Q: What does r2SCAN+rVV10 give for TaIr5 [Cmmm]?
A: The formation energy per atom is -0.46 eV per atom.

Q: What does r2SCAN meta-GGA give for CuInCr4S8 [F-43m]?
A: The formation energy per atom is -0.98 eV per atom.

Q: What does r2SCAN meta-GGA give for HfZrCu2Ga2 [Pmc2_1]?
A: The formation energy per atom is -0.47 eV per atom.

Q: What does r2SCAN+rVV10 give for Ti7NbN8 [Fm-3m]?
A: The formation energy per atom is -1.92 eV per atom.

Task: estimate the r2SCAN meta-GGA result for Al4GeS7 [Pmn2_1].
Answer: formation energy per atom -1.03 eV per atom

Task: estimate the r2SCAN meta-GGA result for Pr2InN [Cmcm].
Answer: formation energy per atom -1.05 eV per atom

Q: What does r2SCAN meta-GGA give for TbAgO2 [R-3m]?
A: The formation energy per atom is -2.48 eV per atom.

Q: What does r2SCAN+rVV10 give for Mg2CdSeS2 [P3m1]?
A: The formation energy per atom is -1.30 eV per atom.

Q: What does r2SCAN meta-GGA give for Ca6MnO8 [Fm-3m]?
A: The formation energy per atom is -3.01 eV per atom.

Task: estimate the r2SCAN+rVV10 result for BaCdAsF [P4/nmm].
Answer: formation energy per atom -2.12 eV per atom

Task: estimate the HSE06 hybrid DFT result for Sr2NdBiO6 [P21/c].
Answer: formation energy per atom -2.39 eV per atom

Q: What does r2SCAN+U give for Bi2Fe2In2O9 [Pbam]?
A: The formation energy per atom is -1.59 eV per atom.

Task: estimate the r2SCAN+rVV10 result for BiPt2Te3 [P-3m1].
Answer: formation energy per atom -0.39 eV per atom

Q: What does r2SCAN+rVV10 give for Zr5Sn4 [P6_3/mcm]?
A: The formation energy per atom is -0.69 eV per atom.

Task: estimate the r2SCAN meta-GGA result for La2ZnPdO6 [P21/c].
Answer: formation energy per atom -2.42 eV per atom

Q: What does r2SCAN meta-GGA give for Fe3GaAl [R-3m]?
A: The formation energy per atom is -0.07 eV per atom.

Task: estimate the r2SCAN meta-GGA result for BeAl2SiN4 [Pc].
Answer: formation energy per atom -1.50 eV per atom

Task: estimate the r2SCAN meta-GGA result for ZrTi2O [Cmmm].
Answer: formation energy per atom -1.56 eV per atom

Task: estimate the r2SCAN+rVV10 result for cubic zirconium oxysulfide.
Answer: formation energy per atom -2.84 eV per atom

Task: estimate the r2SCAN+rVV10 result for BaIn2Ge2 [P-3m1].
Answer: formation energy per atom -0.45 eV per atom

Q: What does r2SCAN+rVV10 give for Li2TiAs2 [P-3m1]?
A: The formation energy per atom is -0.84 eV per atom.

Task: estimate the r2SCAN meta-GGA result for Tb5Ru2O12 [C2/m].
Answer: formation energy per atom -3.02 eV per atom

Task: estimate the r2SCAN meta-GGA result for Ba2LaNbO6 [C2/m].
Answer: formation energy per atom -3.30 eV per atom

Task: estimate the HSE06 hybrid DFT result for ScAl(BO3)2 [R-3].
Answer: formation energy per atom -3.00 eV per atom